First-principles data

DFT-PBE gives V2Ta3C5(001) surface (Immm) (23.0 Å thin film) a mean density of states in a window of roughly ±0.2 eV centred on EF of 0.523 states/eV per atom.